Computed values

orthorhombic AlIrMn2 (#31)
functional: DFT (r2SCAN)
density ρ: 9.82 g/cm3
decomposition energy (negative if stable): -24 meV atom⁻¹
cohesive energy: 4.87 eV/atom
DOS at the Fermi level: 0.44 per eV per atom